Task: estimate the HSEsol result for a Zr dopant on a Sc site (Zr_Sc) (next to 1 Co and 7 Ir) in trigonal Sc3Ir2Co (P-3m1) (with 5.56% zirconium).
Answer: density of states within about 0.4 eV of the Fermi energy 0.266 states/eV per atom and maximum local spin moment 1.612 μ_B